According to LDA, gamma-phosphorus(V) nitride (Imm2, #44) (-1.2% biaxial strain in the (001) plane) has an E_strained − E_unstrained of 5.084 meV/atom and an average in-plane stress (σxx + σyy)/2 (tensile > 0) of -7.340 GPa. According to MACE-MPA-0+D3(BJ) (machine-learned potential), trigonal Hf4ZrSe10 (P-3m1, #164) (-1.2% biaxial strain in the (0001) plane) has an atomic volume of 23.5 Å3/atom.